First-principles data

bare Al(111), surface Al atom (bonded to 9 Al, and to Al of the adsorbate; 0.1 Å above the adsorbate-free surface's top heavy atom) beside the adsorbed product of the step AlMe3 → AlMe2* + Me*, coverage 0.91 per nm²
functional: PBEsol ΔSCF on r²SCAN+rVV10 geometries
remark: its lab check passed, but had no case like this; the product may have lower forms
core-level Al 2p3/2 binding energy (from the Fermi level, calibrated to one measured line): 72.52 eV
core-level Al 2p3/2 binding-energy shift (relative to the substrate's own line): -0.12 eV